Simulation summary

Pd₅PbSb (P4/mmm) by LDA → formation energy -0.34 eV/atom